4H-SiC (space group P63mc), Mg on Si's site next to vanadium (V, which isn't a vacancy) on Si's site, 4H polytype, charge -2, spin 1/2, on the quasi-cubic site of Si and the quasi-cubic site of Si, about C1 symmetry, nucleus: Si with 4 C at 1.81 to 1.90 Å, 3.1 Å from the atom with the most spin by r2SCAN on HSE06 geometries (remark: the isotropic part lacks core polarization) → ²⁹Si Fermi contact term -33.4 MHz, b(²⁹Si) (A∥ = a + 2b) -1.81 MHz
diamond cubic Si (space group Fd-3m), Pt on Si's site next to Se on Si's site, charge +1, spin 1/2, about C1 symmetry, nucleus: Si with 4 Si at 2.35 to 2.36 Å, 3.87 Å from the atom with the most spin by DD-PBE0 on HSE06 geometries (remark: sensitive to the k-mesh; rough, as it's sensitive to the k-mesh; the isotropic part lacks core polarization) → ²⁹Si Fermi contact term -33.0 MHz, b(²⁹Si) (A∥ = a + 2b) -4.76 MHz